Sb2VO5 [P-1] by RS-DDH (remark: doubtful) -> calculated largest eigenvalue gap in the neighborhood of the Fermi level 3.086 eV